NiSi5Zr6 [Amm2, #38], pair in the middle configuration by PET-OMat-S (machine-learned potential) -> E_int of the pair (< 0 for attraction) 0.389 eV
ClPd6Se7 [Pm, #6], dopants on nearby sites by LDA (remark: doubtful: it includes the strain energy of another functional's geometry) -> E_int of the pair (< 0 for attraction) 0.041 eV